First-principles data

At the r2SCAN level, diffusion of the pair of substitutional P and a vacancy on Si sites along the coincidence interface of tetragonal MoSi2(110) with Si-terminated 3C-SiC(111) (domain-matched at 4:9 surface unit cells, 0.1° twist, SiC carrying strains of -2% and -2.3%) (remark: this method missed its lab check; an idealized interface) shows an Em along [-111] of 1.87 eV, a migration energy in the plane, orthogonal to [-111] of 1.87 eV, a minimum migration barrier over directions, relative to the bulk value of 1.01 eV and a migration barrier in the easiest direction minus the bulk's, plus the segregation energy of -0.03 eV.
At the PBEsol on r2SCAN geometries level, scandium diffusion via vacancies in RuAl (#221) (on the Al sublattice, in a pair with one Al vacancy) (remark: not checked against measurements; a structure wasn't relaxed in its final electronic state; an upper bound; activation energies built on it missed their lab check) shows a migration energy for three-dimensional diffusion of 3.37 eV and an E_saddle,max (solute hops) − E_min (solute–vacancy pair) of 3.00 eV.
According to RPBE, diffusion of the interstitial F in bulk tetragonal MoSi2 (remark: the same calculation in r2SCAN missed its lab check) has a migration barrier Em of 0.29 eV.
At the RPBE on r2SCAN geometries level, cadmium interstitial migration in Ni3Si (#221) (remark: not checked against measurements) shows a migration energy for three-dimensional diffusion of 1.75 eV and a formation energy of the highest transition state for Cd migration, referenced to bulk Cd of 6.50 eV.
According to optB86b-vdW on r2SCAN geometries, molybdenum diffusion via vacancies in ScAl (#221) (begun from Mo on an Sc site and an Sc vacancy, lowest pair configuration with Mo relocated to an Al site) (remark: not checked against measurements; the whole cell distorts, so it may depend on the cell's size; activation energies built on it missed their lab check) has a migration energy for three-dimensional diffusion of 1.92 eV and an E_saddle,max (solute hops) − E_min (solute–vacancy pair) of 1.94 eV.
At the r2SCAN level, diffusion of the pair of substitutional Sb and a vacancy on Si sites along the (114)[1-10] symmetric tilt grain boundary in C11b WSi2 (remark: not checked against measurements) shows an Em along [1-10] of 2.98 eV, an Em along [22-1] of 3.78 eV, a minimum migration barrier over directions, relative to the bulk value of 1.92 eV and a migration barrier in the easiest direction minus the bulk's, plus the segregation energy of -0.94 eV.
At the PBEsol on r2SCAN geometries level, rhenium diffusion via vacancies in MoP (#187) (on the Mo sublattice, in a pair with one Mo vacancy) (remark: not checked against measurements; activation energies built on it missed their lab check) shows an activation energy for migration within the (001) plane of 4.11 eV, an upper bound on the barrier to 3D long-range migration, Em of 5.85 eV and an E_saddle,max (solute hops) − E_min (solute–vacancy pair) of 4.09 eV.
At the RPBE on r2SCAN geometries level, Os migration by the interstitial mechanism in ZrN (Fm-3m) (remark: not checked against measurements) shows a migration energy for three-dimensional diffusion of 0.37 eV, a formation energy of the highest transition state for Os migration, referenced to bulk Os of 9.91 eV, an energy of the true interstitial relative to the lowest-energy configuration, in which it occupies a host site of 0.00 eV and an activation energy for migration as a true interstitial, with no stop on a host atom's site of 0.37 eV.
At the r2SCAN level, beryllium diffusion via vacancies in VN (#187) (on the N sublattice, in a pair with one N vacancy) (remark: not checked against measurements; a structure wasn't relaxed in its final electronic state; activation energies built on it missed their lab check) shows an activation energy for migration within the (001) plane of 3.32 eV, an upper bound on the barrier to 3D long-range migration, Em of 3.92 eV and an E_saddle,max (solute hops) − E_min (solute–vacancy pair) of 2.31 eV.
At the optB86b-vdW on r2SCAN geometries level, Os migration by the interstitial mechanism in IrSi (Pnma) (axes b < a < c) (remark: not checked against measurements) shows an Em along [010] of 2.15 eV, an activation energy for migration within the (001) plane of 2.45 eV, a migration energy for three-dimensional diffusion of 2.45 eV and a formation energy of the highest transition state for Os migration, referenced to bulk Os of 4.79 eV.
According to RPBE on r2SCAN geometries, potassium diffusion via vacancies in WC (#187) (on the W sublattice, in a pair with one W vacancy) (remark: not checked against measurements; activation energies built on it missed their lab check) has an activation energy for migration within the (001) plane of 4.71 eV, an upper bound on the barrier to 3D long-range migration, Em of 4.71 eV and an E_saddle,max (solute hops) − E_min (solute–vacancy pair) of 1.68 eV.
At the PBEsol on r2SCAN geometries level, cobalt diffusion via vacancies in IrO2 (#136) (on the Ir sublattice, in a pair with one Ir vacancy) (remark: not checked against measurements; a lower path may be missing; activation energies built on it missed their lab check) shows an Em along [1-10] of 4.18 eV, an upper bound on the barrier to 3D long-range migration, Em of 4.18 eV and an E_saddle,max (solute hops) − E_min (solute–vacancy pair) of 2.14 eV.
According to RPBE on r2SCAN geometries, rhenium diffusion via vacancies in RuTi (#221) (on the Ru sublattice, in a pair with one Ru vacancy) (remark: not checked against measurements; activation energies built on it missed their lab check) has a migration energy for three-dimensional diffusion of 4.27 eV and an E_saddle,max (solute hops) − E_min (solute–vacancy pair) of 4.27 eV.
At the r2SCAN level, diffusion of the O interstitial or interstitialcy along the (0001) twin boundary in WC-type TaN (remark: not checked against measurements) shows an Em along [11-20] of 4.50 eV, an Em along [-1100] of 4.50 eV, a minimum migration barrier over directions, relative to the bulk value of 0.24 eV and a migration barrier in the easiest direction minus the bulk's, plus the segregation energy of 0.36 eV.
According to PBEsol on r2SCAN geometries, germanium interstitial migration in Nb4N3 (#139) (remark: not checked against measurements; a lower path may be missing) has an activation energy for migration within the (001) plane of 4.05 eV, an upper bound on the barrier to 3D long-range migration, Em of 6.18 eV and a formation energy of the highest transition state for Ge migration, referenced to bulk Ge of 7.44 eV.
According to HSE06, ruthenium interstitial migration in GaP (path: the lowest for long-range travel, charge 0) (remark: not checked against measurements) has a diffusion barrier of 0.87 eV, a ΔVm (> 0 if the migration barrier rises under compression) of 8.2 Å³, a dE_m/dε for in-plane biaxial strain, (001) plane (ε > 0 in tension, min. over orientations) of -54 meV/%, a strain derivative of the migration barrier for biaxial strain in the (001) plane (tensile positive), maximum over orientations of -48 meV/%, a min. dE_m/dε over orientations (uniaxial stress ∥ [110], tensile ε > 0) of -44 meV/% and a maximum strain derivative of the migration barrier over orientations, uniaxial stress along [110] (tensile strain positive) of -9 meV/%.
According to optB86b-vdW on r2SCAN geometries, rhenium diffusion via vacancies in OsAl (#221) (begun from Re on an Os site and an Os vacancy, lowest pair configuration with Re relocated to an Al site) (remark: not checked against measurements; an upper bound; activation energies built on it missed their lab check) has a migration energy for three-dimensional diffusion of 2.66 eV and an E_saddle,max (solute hops) − E_min (solute–vacancy pair) of 2.06 eV.
According to optB86b-vdW on r2SCAN geometries, zirconium diffusion via vacancies in MoN (#62) (replacing molybdenum, paired with a molybdenum vacancy, with b < c < a) (remark: not checked against measurements; the perfect host can distort, which makes this less sure; a structure wasn't relaxed in its final electronic state; activation energies built on it missed their lab check) has an Em along [010] of 3.34 eV, an upper-bound migration barrier for diffusion in the (100) plane of 3.41 eV, an upper bound on the barrier to 3D long-range migration, Em of 3.41 eV and an E_saddle,max (solute hops) − E_min (solute–vacancy pair) of 2.58 eV.
According to r2SCAN, In migration by the interstitial mechanism in TiTaN2 (I41/amd) (an ordered alloy) (remark: not checked against measurements) has an Em along [100] of 1.98 eV, a migration energy for three-dimensional diffusion of 2.33 eV, a formation energy of the highest transition state for In migration, referenced to bulk In of 14.13 eV, an energy of the true interstitial relative to the lowest-energy configuration, in which it occupies a host site of 0.63 eV and an activation energy for migration as a true interstitial, with no stop on a host atom's site of 1.87 eV.
According to r2SCAN, iridium diffusion via vacancies in Nb2N (#162) (on the Nb sublattice, in a pair with one Nb vacancy) (remark: not checked against measurements; activation energies built on it missed their lab check) has an activation energy for migration within the (001) plane of 2.93 eV, an upper bound on the barrier to 3D long-range migration, Em of 3.07 eV and an E_saddle,max (solute hops) − E_min (solute–vacancy pair) of 2.23 eV.
At the RPBE on r2SCAN geometries level, ruthenium diffusion via vacancies in Ni2Si (#62) (Ni sublattice, paired with V_Ni, lattice parameters b < a < c) (remark: not checked against measurements; activation energies built on it missed their lab check) shows an Em along [010] of 1.33 eV, an upper-bound migration barrier for diffusion in the (100) plane of 2.10 eV, an upper bound on the barrier to 3D long-range migration, Em of 2.39 eV and an E_saddle,max (solute hops) − E_min (solute–vacancy pair) of 1.33 eV.
According to HSE06, oxygen interstitial migration in Ge (path: the lowest for long-range travel, charge 0) has a diffusion barrier of 2.12 eV.
According to PBEsol, diffusion of the pair of substitutional S and a vacancy on Cu sites along the Σ5 (310)[001] symmetric tilt grain boundary in θ-CuAl2 (remark: not checked against measurements; the defect's lowest form includes an antisite, and might come apart; a lower path may exist) has an Em along [001] of 1.36 eV.
According to RPBE, diffusion of the pair of substitutional Mo and a vacancy on Ni sites in bulk MnP-type NiSi (remark: not checked against measurements) has a migration barrier Em of 1.90 eV.
According to HSE06, beryllium interstitial migration in cubic BAs (#216) (path: the lowest for long-range travel, charge +2) (remark: not checked against measurements) has a diffusion barrier of 1.30 eV, a ΔVm (> 0 if the migration barrier rises under compression) of 2.6 Å³, a rate of change of the diffusion barrier with equibiaxial tensile strain in the (001) plane of -36 meV/%, a min. dE_m/dε over orientations (uniaxial stress ∥ [110], tensile ε > 0) of -27 meV/% and a maximum strain derivative of the migration barrier over orientations, uniaxial stress along [110] (tensile strain positive) of -8 meV/%.
According to RPBE on r2SCAN geometries, Ni migration by the interstitial mechanism in TaB2 (P6/mmm) (remark: not checked against measurements; a lower path may be missing) has an activation energy for migration within the (001) plane of 3.12 eV, a migration energy for three-dimensional diffusion of 3.16 eV, a formation energy of the highest transition state for Ni migration, referenced to bulk Ni of 7.15 eV and an activation energy for migration as a true interstitial, with no stop on a host atom's site of 0.30 eV.
At the r2SCAN level, diffusion of the pair of substitutional Si and a vacancy on Al sites along the Σ5 (310)[001] symmetric tilt grain boundary in CsCl-type IrAl (remark: not checked against measurements) shows an Em along [001] of 1.30 eV, an Em along [1-30] of 3.89 eV, a minimum migration barrier over directions, relative to the bulk value of -1.33 eV and a migration barrier in the easiest direction minus the bulk's, plus the segregation energy of -1.59 eV.
According to RPBE on r2SCAN geometries, palladium interstitial migration in WN (#221) (remark: not checked against measurements) has a migration energy for three-dimensional diffusion of 3.79 eV, a formation energy of the highest transition state for Pd migration, referenced to bulk Pd of 7.64 eV, an energy of the true interstitial relative to the lowest-energy configuration, in which it occupies a host site of 0.56 eV and an activation energy for migration as a true interstitial, with no stop on a host atom's site of 3.24 eV.
According to RPBE, diffusion of the pair of substitutional Cl and a vacancy on Si sites in bulk fluorite NiSi2 (remark: not checked against measurements) has a migration barrier Em of 1.55 eV.
At the r2SCAN level, tin diffusion via vacancies in RhSi (#62) (Si sublattice, paired with V_Si, lattice parameters b < a < c) (remark: not checked against measurements; activation energies built on it missed their lab check) shows an Em along [010] of 1.42 eV, an upper bound on the barrier to 3D long-range migration, Em of 2.63 eV and an E_saddle,max (solute hops) − E_min (solute–vacancy pair) of 1.40 eV.
According to RPBE, diffusion of the pair of substitutional S and a vacancy on Si sites along the coincidence interface of tetragonal MoSi2(110) with Ti-terminated TiN(111) (matched at 4:9 surface cells, rotated by 0.1°, TiN strained by 0.9% and 0.6%) (remark: the same calculation in r2SCAN missed its lab check; an idealized interface) has an Em along [-111] of 2.86 eV, a migration energy in the plane, orthogonal to [-111] of 2.86 eV, a minimum migration barrier over directions, relative to the bulk value of 1.81 eV and a migration barrier in the easiest direction minus the bulk's, plus the segregation energy of 0.03 eV.
At the DD-r2SCAN level, titanium interstitial migration in rutile GeO2 (path: the lowest for long-range travel along one line, charge +2) (remark: not checked against measurements) shows a diffusion barrier of 1.75 eV, a ΔVm (> 0 if the migration barrier rises under compression) of -6.8 Å³, a rate of change of the diffusion barrier with equibiaxial tensile strain in the (001) plane of 24 meV/%, a min. dE_m/dε over orientations (uniaxial stress ∥ [100], tensile ε > 0) of -74 meV/% and a maximum strain derivative of the migration barrier over orientations, uniaxial stress along [100] (tensile strain positive) of 86 meV/%.